With r²SCAN+rVV10 on rev-vdW-DF2 geometries, we obtain for an ordered monolayer of the thiol C12H10S (R-SH → RS* + ½ H2, R = biphenyl-4-yl) on bare Ni(111) (3.21 molecules per nm², 1 per cell) (remark: not checked against measurements; uncertain by about 0.2 μB) a ΔM_spin of the FM slab upon adsorption of -0.5 μB per molecule.

Calculations on W_Hf-La_Hf in ordered Hf0.5Zr0.5O2 in Pc (polar orthorhombic phase, Hf and Zr in alternate (001) planes, charge -2, spin 3/2, about C1 symmetry, nucleus: O with 1 W at 2.08 Å, 2 Zr at 2.10 to 2.14 Å and 1 La at 2.29 Å, 2.08 Å from the atom with the most spin) with HSE yield a N_p↑ − N_p↓ in the atom's PAW sphere of 0.013 electrons.